With PBE, we obtain for the (010) surface plane of orthorhombic AlBN2 (Pmc21) (5.0 Å slab) (remark: doubtful: it includes the strain energy of another functional's geometry) a specific surface energy of 2.6 J/m^2. With BLYP, we obtain for the (10-10) surface of hexagonal NiSe (P63/mmc) (12.6 Å film) a specific surface energy of 0.3 J/m^2. With PBEsol, we obtain for the (0001) surface plane of β-MoSi2 (P6222) (8.8 Å slab) a specific surface energy of 2.3 J/m^2. Calculations on the (0001) surface plane of beta-Si3N4 (5.9 Å slab) with MACE-MPA-0 (machine-learned potential) yield a specific surface energy of 2.6 J/m^2. When Si3N4 (phase not stated) is measured, the mean surface energy is 1.8 J/m² (clean powder).